Crystal  Case  Method  d(Rh–O) for the bond broken by the reaction [Å]  Rh-O MBO (bond broken on reaction)  d(Al–Cl) for the bond broken by the reaction [Å]  Al-Cl MBO (bond broken on reaction)  r(Rh–Cl) for the bond made in the reaction [Å]  Bond order (Mayer) of the Rh–Cl bond formed on going from reactants to products
the reactant complex of the gas-phase ligand exchange Rh(C2H4)2(acac) + AlCl3 → Rh(C2H4)2Cl + Al(acac)Cl2  singlet; acac: acetylacetonate  ωB97X-D3(BJ)  2.11  0.46  2.14  1.00  2.86  0.23